Relaxed structures from a DFT study of these cases:
- ZrCl4 adsorbed on a full inhibitor layer of (dimethylamino)trimethylsilane (bound by SiMe3(NMe2) + H* → SiC3H9* + C2H7N; 2.5 per nm²) on amorphous HfO2 with 6.7 OH per nm²
- the reaction O-H* + ZrCl4 → O-ZrCl3* + HCl at a full inhibitor layer of (dimethylamino)trimethylsilane (bound by SiMe3(NMe2) + H* → SiC3H9* + C2H7N; 2.5 per nm²) on amorphous HfO2 with 6.7 OH per nm²
- the reaction O-[C3H9Si]* + ZrCl4 → O-ZrCl3* + [C3H9Si]Cl at a full inhibitor layer of (dimethylamino)trimethylsilane (bound by SiMe3(NMe2) + H* → SiC3H9* + C2H7N; 2.5 per nm²) on amorphous HfO2 with 6.7 OH per nm²
- ZrCl4 adsorbed on a full inhibitor layer of (dimethylamino)trimethylsilane (bound by SiMe3(NMe2) + H* → SiC3H9* + C2H7N; 2.5 per nm²), less one molecule per cell, on amorphous HfO2 with 6.7 OH per nm²
- the reaction O-H* + ZrCl4 → O-ZrCl3* + HCl at a full inhibitor layer of (dimethylamino)trimethylsilane (bound by SiMe3(NMe2) + H* → SiC3H9* + C2H7N; 2.5 per nm²), less one molecule per cell, on amorphous HfO2 with 6.7 OH per nm²
- the reaction O-[C3H9Si]* + ZrCl4 → O-ZrCl3* + [C3H9Si]Cl at a full inhibitor layer of (dimethylamino)trimethylsilane (bound by SiMe3(NMe2) + H* → SiC3H9* + C2H7N; 2.5 per nm²), less one molecule per cell, on amorphous HfO2 with 6.7 OH per nm²

They can include metastable forms and reference structures, such as a clean host or a free molecule. Learned potentials proposed many of the starting structures, and made any amorphous part.

A slab (C9Cl4H38Hf28O63Si3Zr), relaxed in r2SCAN+rVV10 with the first 49 atoms held:
146
Lattice="11.0452 0 0 -0.3012 10.8186 0 0 0 32.5" pbc="T T F"
H 3.936 6.808 6
O 4.147 7.473 6.655
H 0.503 1.544 7.021
H 2.618 3.776 7.005
O 1.034 0.885 7.479
O 1.971 3.436 7.627
H 6.892 8.544 7.691
O 1.544 9.102 7.869
O 9.528 8.735 8.066
Hf 3.057 7.979 8.209
H 4.377 10.627 8.22
O 2.018 6.307 8.3
O 4.565 9.685 8.312
O 6.901 8.257 8.61
Hf -0.088 9.996 8.559
O 10.165 4.413 8.75
Hf 2.333 1.742 8.914
O 4.261 1.958 8.916
Hf 1.026 4.792 8.981
H 6.879 6.044 8.958
O 9.872 0.572 9.287
O 6.962 5.309 9.578
O 7.571 2.533 9.751
Hf 8.725 8.243 9.782
O 1.72 0.124 9.932
Hf 5.617 9.168 10.042
O 1.548 3.061 10.13
Hf 8.717 4.309 10.109
O 3.958 7.954 10.117
Hf 5.618 2.347 10.356
O 9.403 6.454 10.389
O 10.53 9.066 10.431
O 5.564 0.263 10.567
Hf 8.797 1.012 10.78
O 7.66 9.826 10.836
O 0.983 5.385 10.872
O 5.046 4.194 10.951
O 6.887 7.56 10.973
O 9.74 2.813 11.216
Hf 6.206 5.764 11.69
O 1.466 8.172 11.661
Hf 0.733 10.249 11.7
Hf -0.152 6.857 11.828
Hf 0.517 3.438 11.92
O 7.726 4.499 11.956
O 4.279 2.079 12.061
O 6.846 1.814 12.203
Hf 3.387 7.977 12.179
O 5.192 9.052 12.168
O 9.963 0.187 12.259
O 0.995 1.492 12.35
O 4.181 6.13 12.351
Hf 5.179 0.309 12.649
O 10.278 5.048 12.582
O 2.778 10.196 12.563
Hf 4.035 3.955 12.82
O 9.394 8.112 12.835
Hf 7.375 8.671 12.769
O 2.064 4.033 13.146
O 6.784 6.848 13.465
O 6.735 10.451 13.494
Hf 7.463 3.158 13.572
O 5.798 4.343 13.612
O 0.433 9.909 13.73
O 0.404 6.873 13.909
Hf 10.765 1.072 13.984
O -0.065 3.165 14.179
O 3 8.104 14.25
O 8.846 1.778 14.323
O 4.195 10.806 14.546
Hf 10.267 5.156 14.562
Hf 2.245 10.082 14.75
O 3.835 2.775 14.79
O 8.291 4.743 14.803
Hf 10.154 8.613 14.769
O 6.46 1.886 14.884
H 5.643 5.086 14.935
O 7.852 8.687 14.963
O 1.514 1.232 15.077
Hf 1.864 3.329 15.102
Hf 7.86 0.2 15.165
O 3.235 5.225 15.155
Hf 7.505 6.59 15.37
Hf 1.917 6.805 15.391
O 9.568 10.517 15.358
O 9.53 6.832 15.621
O 0.782 5.046 15.783
Hf 4.829 1.456 15.919
O 5.777 5.51 15.855
O 0.985 8.636 15.864
H 5.397 8.314 16.532
O 3.336 0.056 16.662
O 6.537 0.246 16.769
H 10.698 2.19 16.932
Hf 4.157 4.835 16.957
O 2.483 3.448 17.154
H 2.69 0.277 17.341
O 2.853 6.516 17.286
O 5.046 2.946 17.378
H 10.242 3.827 17.489
O 7.532 6.662 17.533
C 5.149 8.647 17.546
H 4.143 9.068 17.484
H 8.565 9.251 17.569
C 10.738 2.898 17.769
H 8.445 6.906 17.774
H 5.882 3.014 17.897
H 2.878 7.063 18.074
Si 6.247 10.038 18.104
H 5.125 7.787 18.207
Si 1.424 3.131 18.413
C 8.055 9.707 18.422
H 10.141 2.453 18.57
O 5.14 5.467 18.596
H 8.552 10.661 18.627
H 1.435 0.66 18.662
Cl 7.548 3.401 18.927
C 1.87 1.5 19.216
H 1.097 5.442 19.182
H 4.754 0.389 19.322
H 2.944 1.347 19.332
Zr 6.896 5.771 19.343
H 8.212 9.06 19.287
C 5.795 0.132 19.533
C 1.538 4.542 19.615
H 6.34 1.055 19.739
H 2.574 4.759 19.891
Cl 9.327 6.234 19.856
H 1.427 1.451 20.215
H 4.37 3.156 20.397
H 5.505 10.329 20.43
H 0.983 4.326 20.531
Cl 6.202 7.628 20.749
C 4.253 2.847 21.439
H 3.806 6.104 21.484
H 4.804 1.915 21.573
H 3.193 2.649 21.616
Cl 6.842 4.593 21.972
C 3.861 5.718 22.503
Si 4.856 4.161 22.595
H 2.843 5.514 22.847
H 4.289 6.503 23.128
C 5.054 3.545 24.333
H 5.687 2.657 24.368
H 4.078 3.281 24.748
H 5.497 4.307 24.976

A slab (C6Cl3H29Hf28O63Si2Zr), relaxed in r2SCAN+rVV10 with the first 49 atoms held:
132
Lattice="11.0452 0 0 -0.3012 10.8186 0 0 0 32.5" pbc="T T F"
H 3.936 6.808 6
O 4.147 7.473 6.655
H 0.503 1.544 7.021
H 2.618 3.776 7.005
O 1.034 0.885 7.479
O 1.971 3.436 7.627
H 6.892 8.544 7.691
O 1.544 9.102 7.869
O 9.528 8.735 8.066
Hf 3.057 7.979 8.209
H 4.377 10.627 8.22
O 2.018 6.307 8.3
O 4.565 9.685 8.312
O 6.901 8.257 8.61
Hf -0.088 9.996 8.559
O 10.165 4.413 8.75
Hf 2.333 1.742 8.914
O 4.261 1.958 8.916
Hf 1.026 4.792 8.981
H 6.879 6.044 8.958
O 9.872 0.572 9.287
O 6.962 5.309 9.578
O 7.571 2.533 9.751
Hf 8.725 8.243 9.782
O 1.72 0.124 9.932
Hf 5.617 9.168 10.042
O 1.548 3.061 10.13
Hf 8.717 4.309 10.109
O 3.958 7.954 10.117
Hf 5.618 2.347 10.356
O 9.403 6.454 10.389
O 10.53 9.066 10.431
O 5.564 0.263 10.567
Hf 8.797 1.012 10.78
O 7.66 9.826 10.836
O 0.983 5.385 10.872
O 5.046 4.194 10.951
O 6.887 7.56 10.973
O 9.74 2.813 11.216
Hf 6.206 5.764 11.69
O 1.466 8.172 11.661
Hf 0.733 10.249 11.7
Hf -0.152 6.857 11.828
Hf 0.517 3.438 11.92
O 7.726 4.499 11.956
O 4.279 2.079 12.061
O 6.846 1.814 12.203
Hf 3.387 7.977 12.179
O 5.192 9.052 12.168
O 9.955 0.184 12.264
O 0.987 1.489 12.349
O 4.178 6.127 12.348
O 10.281 5.045 12.583
O 2.783 10.198 12.565
Hf 5.177 0.307 12.651
Hf 4.032 3.961 12.817
O 9.398 8.114 12.834
Hf 7.38 8.679 12.761
O 2.065 3.995 13.149
O 6.787 6.855 13.449
O 6.731 10.452 13.497
Hf 7.469 3.148 13.575
O 5.803 4.334 13.601
O 0.435 9.913 13.73
O 0.412 6.867 13.903
Hf 10.764 1.071 13.989
O -0.069 3.163 14.194
O 3.007 8.112 14.248
O 8.843 1.765 14.33
O 4.497 0.003 14.557
Hf 10.273 5.155 14.565
Hf 2.249 10.085 14.749
O 3.859 2.802 14.847
O 8.3 4.735 14.804
Hf 10.164 8.617 14.771
O 6.467 1.874 14.899
H 5.67 5.093 14.866
O 7.852 8.695 14.958
O 1.524 1.235 15.072
Hf 1.864 3.33 15.119
O 3.222 5.229 15.097
Hf 7.857 0.182 15.176
Hf 7.515 6.602 15.344
Hf 1.923 6.807 15.382
O 9.57 10.514 15.368
O 9.539 6.836 15.611
O 0.778 5.041 15.801
O 5.788 5.53 15.79
Hf 4.839 1.456 15.945
O 0.986 8.64 15.856
O 3.324 0.062 16.676
O 6.538 0.213 16.8
Hf 4.188 4.831 16.886
H 5.324 8.13 17.007
O 2.517 3.468 17.16
O 2.917 6.537 17.225
H 2.643 0.302 17.312
H -0.017 1.654 17.343
H 10.37 3.31 17.338
O 5.124 2.959 17.385
O 7.485 6.753 17.478
H 8.387 7.021 17.737
H 8.548 9.293 17.721
H 4.102 9.152 17.753
C 10.929 2.576 17.925
C 5.09 8.708 17.902
H 5.853 3.011 18.03
H 2.988 7.072 18.019
Si 6.239 10.129 18.222
Si 1.536 3.23 18.506
O 5.156 5.526 18.477
C 8.032 9.762 18.563
H 10.314 2.347 18.801
H 0.909 5.602 18.846
H 5.026 8.025 18.75
H 8.548 10.704 18.778
H 2.396 0.962 19.214
Zr 6.867 5.839 19.299
H 4.808 0.627 19.399
C 1.382 4.821 19.442
H 8.17 9.113 19.431
Cl 7.431 3.492 19.469
C 5.812 0.266 19.633
C 2.342 1.973 19.623
H 2.36 5.176 19.782
Cl 9.26 6.48 19.759
H 6.417 1.115 19.948
H 3.355 2.284 19.89
H 0.762 4.675 20.33
H 5.416 10.406 20.486
H 1.769 1.902 20.551
Cl 6.056 6.991 21.215

A slab (C6Cl4H30Hf28O63Si2Zr), relaxed in r2SCAN+rVV10 with the first 49 atoms held:
134
Lattice="11.0452 0 0 -0.3012 10.8186 0 0 0 30" pbc="T T F"
H 3.936 6.808 6
O 4.147 7.473 6.655
H 0.503 1.544 7.021
H 2.618 3.776 7.005
O 1.034 0.885 7.479
O 1.971 3.436 7.627
H 6.892 8.544 7.691
O 1.544 9.102 7.87
O 9.528 8.735 8.066
Hf 3.057 7.979 8.209
H 4.377 10.627 8.22
O 2.018 6.307 8.3
O 4.565 9.685 8.312
O 6.901 8.257 8.61
Hf -0.088 9.996 8.559
O 10.165 4.413 8.75
Hf 2.333 1.742 8.914
O 4.261 1.958 8.916
Hf 1.026 4.792 8.981
H 6.879 6.044 8.958
O 9.872 0.572 9.287
O 6.962 5.309 9.578
O 7.571 2.533 9.751
Hf 8.725 8.243 9.782
O 1.72 0.124 9.932
Hf 5.617 9.168 10.042
O 1.548 3.061 10.13
Hf 8.717 4.309 10.109
O 3.958 7.954 10.117
Hf 5.618 2.347 10.356
O 9.403 6.454 10.389
O 10.53 9.066 10.431
O 5.564 0.263 10.567
Hf 8.797 1.012 10.78
O 7.66 9.826 10.836
O 0.983 5.385 10.872
O 5.046 4.194 10.951
O 6.887 7.56 10.973
O 9.74 2.813 11.216
Hf 6.206 5.764 11.69
O 1.466 8.172 11.661
Hf 0.733 10.249 11.7
Hf -0.152 6.857 11.828
Hf 0.517 3.438 11.92
O 7.726 4.499 11.956
O 4.279 2.079 12.061
O 6.846 1.814 12.203
Hf 3.387 7.977 12.179
O 5.192 9.052 12.168
O 9.979 0.185 12.242
O 1.006 1.498 12.342
O 4.189 6.128 12.349
O 2.781 10.176 12.546
Hf 5.183 0.299 12.63
O 10.284 5.046 12.6
Hf 4.024 3.956 12.803
O 9.409 8.114 12.827
Hf 7.399 8.706 12.758
O 2.057 4.027 13.149
O 6.788 6.883 13.481
O 6.718 10.462 13.507
Hf 7.466 3.159 13.589
O 5.793 4.323 13.604
O 0.44 9.901 13.725
O 0.4 6.87 13.931
Hf 10.788 1.079 13.974
O 8.85 1.771 14.248
O -0.057 3.166 14.215
O 3.023 8.102 14.254
O 4.456 0.052 14.509
Hf 10.248 5.154 14.586
O 3.85 2.786 14.741
Hf 2.229 10.077 14.745
O 8.28 4.723 14.808
Hf 10.161 8.61 14.8
H 5.746 4.98 14.89
O 7.913 8.744 14.913
O 6.498 1.856 15.046
O 1.562 1.242 15.052
Hf 1.866 3.353 15.11
O 3.229 5.206 15.133
Hf 7.923 0.211 15.177
O 9.617 10.542 15.313
Hf 7.468 6.694 15.371
Hf 1.931 6.812 15.397
O 9.48 6.818 15.612
O 0.779 5.04 15.832
O 5.848 5.431 15.817
Hf 4.742 1.495 15.893
O 1.003 8.634 15.863
H 5.338 9.67 16.064
O 5.947 10.303 16.474
O 3.084 10.793 16.643
Hf 4.225 4.875 16.912
O 2.675 3.377 17.125
O 3.011 6.612 17.213
O 6.671 7.593 17.156
O 5.227 2.978 17.34
H 0.177 1.535 17.372
H 6.169 3.035 17.546
H 10.585 3.195 17.491
H 2.678 10.667 17.505
H 6.041 6.993 17.621
Cl 8.118 1.007 17.69
H 7.836 4.179 17.689
H 3.241 7.252 17.905
C 0.121 2.425 18.006
Cl 9.204 8.784 18.141
Zr 6.87 9.461 18.249
H 8.458 5.714 18.304
Si 1.804 3.015 18.524
O 5.215 5.604 18.491
C 7.972 4.777 18.597
H 10.592 2.135 18.891
Cl 4.548 8.893 18.897
H 1.154 5.356 18.984
H 8.683 4.235 19.227
H 2.265 0.677 19.255
H 3.752 1.646 19.3
C 2.675 1.665 19.479
C 1.699 4.58 19.527
Si 6.392 5.135 19.558
H 2.683 4.982 19.789
H 5.798 2.723 19.891
H 7.323 7.326 20.31
C 5.843 3.623 20.504
H 1.171 4.387 20.464
Cl 7.097 10.206 20.5
H 2.536 1.816 20.553
C 6.752 6.509 20.758
H 4.855 3.775 20.947
H 5.842 6.939 21.181
H 6.539 3.422 21.323
H 7.364 6.134 21.583

A slab (C6Cl4H30Hf28O63Si2Zr), relaxed in r2SCAN+rVV10 with the first 49 atoms held:
134
Lattice="11.0452 0 0 -0.3012 10.8186 0 0 0 30" pbc="T T F"
H 3.936 6.808 6
O 4.147 7.473 6.655
H 0.503 1.544 7.021
H 2.618 3.776 7.005
O 1.034 0.885 7.479
O 1.971 3.436 7.627
H 6.892 8.544 7.691
O 1.544 9.102 7.87
O 9.528 8.735 8.066
Hf 3.057 7.979 8.209
H 4.377 10.627 8.22
O 2.018 6.307 8.3
O 4.565 9.685 8.312
O 6.901 8.257 8.61
Hf -0.088 9.996 8.559
O 10.165 4.413 8.75
Hf 2.333 1.742 8.914
O 4.261 1.958 8.916
Hf 1.026 4.792 8.981
H 6.879 6.044 8.958
O 9.872 0.572 9.287
O 6.962 5.309 9.578
O 7.571 2.533 9.751
Hf 8.725 8.243 9.782
O 1.72 0.124 9.932
Hf 5.617 9.168 10.042
O 1.548 3.061 10.13
Hf 8.717 4.309 10.109
O 3.958 7.954 10.117
Hf 5.618 2.347 10.356
O 9.403 6.454 10.389
O 10.53 9.066 10.431
O 5.564 0.263 10.567
Hf 8.797 1.012 10.78
O 7.66 9.826 10.836
O 0.983 5.385 10.872
O 5.046 4.194 10.951
O 6.887 7.56 10.973
O 9.74 2.813 11.216
Hf 6.206 5.764 11.69
O 1.466 8.172 11.661
Hf 0.733 10.249 11.7
Hf -0.152 6.857 11.828
Hf 0.517 3.438 11.92
O 7.726 4.499 11.956
O 4.279 2.079 12.061
O 6.846 1.814 12.203
Hf 3.387 7.977 12.179
O 5.192 9.052 12.168
O 9.98 0.178 12.231
O 1.008 1.495 12.337
O 4.196 6.121 12.36
O 2.802 10.18 12.531
Hf 5.158 0.294 12.635
O 10.282 5.046 12.592
Hf 7.388 8.71 12.744
Hf 4.037 3.954 12.821
O 9.397 8.112 12.794
O 2.076 3.976 13.156
O 6.788 6.876 13.471
O 6.703 10.453 13.513
Hf 7.462 3.139 13.611
O 5.787 4.276 13.658
O 0.46 9.903 13.703
O 0.374 6.886 13.904
Hf 10.784 1.083 13.958
O -0.07 3.172 14.199
O 3.028 8.133 14.249
O 8.848 1.75 14.258
O 4.425 0.145 14.514
Hf 10.231 5.154 14.574
Hf 10.17 8.594 14.74
Hf 2.23 10.11 14.744
O 8.258 4.744 14.813
O 3.852 2.768 14.942
O 7.915 8.724 14.897
H 5.72 5.02 14.954
O 1.525 1.241 15.075
Hf 1.869 3.338 15.131
O 3.222 5.238 15.091
Hf 7.938 0.157 15.189
O 6.574 1.818 15.187
O 9.641 10.506 15.251
Hf 7.457 6.701 15.357
Hf 1.907 6.83 15.362
O 9.479 6.834 15.64
H 5.31 9.675 15.703
O 0.774 5.074 15.771
O 5.8 5.539 15.834
O 0.97 8.639 15.84
Hf 4.827 1.436 16.061
O 5.874 10.189 16.302
O 3.07 10.719 16.644
Hf 4.136 4.924 16.901
H 10.569 2.484 16.951
O 2.472 3.546 17.194
O 2.874 6.631 17.198
O 6.65 7.607 17.222
O 5.163 3.157 17.275
H 2.664 10.592 17.507
H 10.244 4.119 17.578
Cl 8.541 0.15 17.736
H 6.158 6.898 17.713
C 10.676 3.147 17.818
H 5.849 3.098 17.946
H 3.043 7.237 17.935
Zr 6.281 9.402 18.278
Si 1.389 3.284 18.45
H 1.402 0.843 18.572
H 10.07 2.693 18.609
O 5.027 5.657 18.555
Cl 5.532 0.811 18.809
H 7.645 4.132 18.957
Cl 4.162 8.634 19.137
C 1.775 1.634 19.231
H 0.958 5.588 19.183
H 2.834 1.459 19.426
H 7.963 5.795 19.459
C 1.485 4.734 19.615
C 7.458 4.867 19.748
H 4.389 2.986 19.787
H 2.509 5.049 19.826
Si 5.629 5.171 20.021
H 1.241 1.529 20.179
Cl 7.626 8.859 20.156
C 4.765 3.609 20.597
H 1.011 4.496 20.572
H 7.947 4.5 20.654
H 5.441 2.986 21.187
H 3.918 3.865 21.238
H 5.852 7.343 21.279
C 5.34 6.391 21.395
H 4.271 6.59 21.509
H 5.686 5.932 22.327

A slab (C6Cl4H30Hf28O63Si2Zr), relaxed in r2SCAN+rVV10 with the first 49 atoms held:
134
Lattice="11.0452 0 0 -0.3012 10.8186 0 0 0 30" pbc="T T F"
H 3.936 6.808 6
O 4.147 7.473 6.655
H 0.503 1.544 7.021
H 2.618 3.776 7.005
O 1.034 0.885 7.479
O 1.971 3.436 7.627
H 6.892 8.544 7.691
O 1.544 9.102 7.87
O 9.528 8.735 8.066
Hf 3.057 7.979 8.209
H 4.377 10.627 8.22
O 2.018 6.307 8.3
O 4.565 9.685 8.312
O 6.901 8.257 8.61
Hf -0.088 9.996 8.559
O 10.165 4.413 8.75
Hf 2.333 1.742 8.914
O 4.261 1.958 8.916
Hf 1.026 4.792 8.981
H 6.879 6.044 8.958
O 9.872 0.572 9.287
O 6.962 5.309 9.578
O 7.571 2.533 9.751
Hf 8.725 8.243 9.782
O 1.72 0.124 9.932
Hf 5.617 9.168 10.042
O 1.548 3.061 10.13
Hf 8.717 4.309 10.109
O 3.958 7.954 10.117
Hf 5.618 2.347 10.356
O 9.403 6.454 10.389
O 10.53 9.066 10.431
O 5.564 0.263 10.567
Hf 8.797 1.012 10.78
O 7.66 9.826 10.836
O 0.983 5.385 10.872
O 5.046 4.194 10.951
O 6.887 7.56 10.973
O 9.74 2.813 11.216
Hf 6.206 5.764 11.69
O 1.466 8.172 11.661
Hf 0.733 10.249 11.7
Hf -0.152 6.857 11.828
Hf 0.517 3.438 11.92
O 7.726 4.499 11.956
O 4.279 2.079 12.061
O 6.846 1.814 12.203
Hf 3.387 7.977 12.179
O 5.192 9.052 12.168
O 9.979 0.184 12.24
O 1.005 1.497 12.338
O 4.192 6.125 12.35
O 2.782 10.178 12.544
Hf 5.182 0.298 12.632
O 10.283 5.045 12.594
Hf 4.028 3.958 12.808
O 9.406 8.112 12.828
Hf 7.4 8.703 12.757
O 2.062 4.015 13.151
O 6.783 6.879 13.478
O 6.72 10.46 13.503
Hf 7.467 3.155 13.589
O 5.793 4.313 13.618
O 0.439 9.898 13.723
O 0.398 6.869 13.926
Hf 10.79 1.079 13.971
O 8.852 1.769 14.248
O -0.058 3.165 14.212
O 3.023 8.102 14.248
O 4.458 0.045 14.514
Hf 10.247 5.154 14.578
Hf 2.23 10.078 14.742
O 3.854 2.784 14.784
O 8.28 4.722 14.808
Hf 10.162 8.609 14.805
H 5.753 4.965 14.915
O 7.909 8.737 14.913
O 1.564 1.24 15.045
O 6.503 1.845 15.043
Hf 1.865 3.352 15.115
O 3.228 5.207 15.123
Hf 7.926 0.204 15.173
O 9.618 10.54 15.304
Hf 7.469 6.684 15.364
Hf 1.934 6.808 15.389
O 9.479 6.813 15.609
O 0.772 5.043 15.824
O 5.855 5.422 15.839
Hf 4.763 1.479 15.907
O 1.004 8.634 15.859
H 5.354 9.636 16.072
O 5.96 10.275 16.479
O 3.078 10.784 16.649
Hf 4.214 4.862 16.916
O 2.615 3.446 17.142
O 3.015 6.62 17.195
O 6.713 7.558 17.182
H 10.632 2.708 17.297
O 5.165 2.949 17.376
H 0.466 1.186 17.504
H 2.651 10.631 17.496
Cl 8.104 1.011 17.678
H 6.1 6.958 17.659
H 6.043 3.001 17.773
H 3.237 7.253 17.896
C 0.221 2.137 17.985
Cl 9.257 8.836 18.064
Zr 6.91 9.446 18.25
Si 1.714 3.102 18.522
H 0.601 5.302 18.623
O 5.121 5.543 18.552
H 10.642 1.908 18.853
Cl 4.581 8.88 18.914
H 3.113 1.16 19.272
C 1.211 4.711 19.31
H 7.419 3.498 19.359
H 7.897 6.564 19.478
H 2.071 5.319 19.6
C 2.779 2.114 19.688
H 3.675 2.672 19.97
H 5.931 2.761 19.979
Si 5.82 5.291 20.029
C 6.62 3.599 20.103
H 0.624 4.525 20.214
C 7.175 6.54 20.299
H 6.769 7.543 20.453
Cl 7.153 10.228 20.489
H 2.227 1.893 20.606
H 7.099 3.468 21.078
H 7.738 6.303 21.207
H 3.753 4.697 21.295
H 4.041 6.442 21.291
C 4.527 5.466 21.359
H 4.983 5.39 22.35

A slab (C6H30Hf28O63Si2), relaxed in r2SCAN+rVV10 with the first 49 atoms held:
129
Lattice="11.0452 0 0 -0.3012 10.8186 0 0 0 30" pbc="T T F"
H 3.936 6.808 6
O 4.147 7.473 6.655
H 0.503 1.544 7.021
H 2.618 3.776 7.005
O 1.034 0.885 7.479
O 1.971 3.436 7.627
H 6.892 8.544 7.691
O 1.544 9.102 7.87
O 9.528 8.735 8.066
Hf 3.057 7.979 8.209
H 4.377 10.627 8.22
O 2.018 6.307 8.3
O 4.565 9.685 8.312
O 6.901 8.257 8.61
Hf -0.088 9.996 8.559
O 10.165 4.413 8.75
Hf 2.333 1.742 8.914
O 4.261 1.958 8.916
Hf 1.026 4.792 8.981
H 6.879 6.044 8.958
O 9.872 0.572 9.287
O 6.962 5.309 9.578
O 7.571 2.533 9.751
Hf 8.725 8.243 9.782
O 1.72 0.124 9.932
Hf 5.617 9.168 10.042
O 1.548 3.061 10.13
Hf 8.717 4.309 10.109
O 3.958 7.954 10.117
Hf 5.618 2.347 10.356
O 9.403 6.454 10.389
O 10.53 9.066 10.431
O 5.564 0.263 10.567
Hf 8.797 1.012 10.78
O 7.66 9.826 10.836
O 0.983 5.385 10.872
O 5.046 4.194 10.951
O 6.887 7.56 10.973
O 9.74 2.813 11.216
Hf 6.206 5.764 11.69
O 1.466 8.172 11.661
Hf 0.733 10.249 11.7
Hf -0.152 6.857 11.828
Hf 0.517 3.438 11.92
O 7.726 4.499 11.956
O 4.279 2.079 12.061
O 6.846 1.814 12.203
Hf 3.387 7.977 12.179
O 5.192 9.052 12.168
O 9.968 0.175 12.261
O 0.996 1.492 12.349
O 4.181 6.122 12.348
Hf 5.159 0.298 12.628
O 10.292 5.045 12.602
O 2.787 10.188 12.55
Hf 7.386 8.705 12.741
Hf 4.044 3.955 12.822
O 9.409 8.104 12.79
O 2.075 3.992 13.152
O 6.754 6.897 13.474
O 6.701 10.471 13.481
Hf 7.494 3.151 13.591
O 5.812 4.312 13.607
O 0.447 9.914 13.732
O 0.38 6.888 13.926
Hf 10.789 1.072 13.994
O -0.057 3.163 14.215
O 3.001 8.112 14.243
O 8.863 1.744 14.27
O 4.469 0.062 14.528
Hf 10.231 5.164 14.588
Hf 10.145 8.613 14.748
O 8.291 4.706 14.825
O 7.949 8.782 14.832
Hf 2.248 10.085 14.758
O 3.882 2.803 14.882
H 5.794 4.893 14.939
O 6.55 1.905 15.047
Hf 7.9 0.154 15.14
O 1.56 1.236 15.082
Hf 1.874 3.343 15.114
O 3.221 5.232 15.115
Hf 7.425 6.716 15.377
Hf 1.906 6.824 15.379
O 9.623 10.538 15.401
O 9.463 6.855 15.631
O 0.765 5.049 15.815
O 5.879 5.338 15.865
O 0.993 8.642 15.87
Hf 4.862 1.422 15.957
O 3.098 10.775 16.692
O 6.206 10.814 16.691
Hf 4.191 4.838 16.88
O 6.617 7.726 16.914
H 6.071 9.9 17
O 2.538 3.462 17.175
O 2.939 6.578 17.204
H 0.038 1.595 17.296
H 10.393 3.235 17.347
H 2.783 0.072 17.42
O 5.125 2.941 17.457
H 6.012 7.251 17.499
H 6.027 3.054 17.776
C 10.966 2.493 17.911
H 7.752 4.263 17.997
H 3.036 7.09 18.008
H 8.229 5.926 18.318
Si 1.566 3.163 18.496
O 5.007 5.625 18.531
H 10.362 2.212 18.78
C 7.825 5.022 18.784
H 0.847 5.5 18.819
H 2.179 0.863 19.265
C 1.33 4.747 19.446
H 8.57 4.672 19.504
C 2.407 1.887 19.574
H 3.491 2.015 19.561
Si 6.195 5.405 19.64
H 2.285 5.152 19.794
H 6.639 7.813 19.967
H 5.713 3.033 20.242
H 0.701 4.578 20.324
H 2.074 1.979 20.612
C 6.398 6.975 20.626
C 5.737 3.988 20.772
H 4.748 4.144 21.209
H 5.482 7.223 21.167
H 7.204 6.888 21.36
H 6.452 3.892 21.594
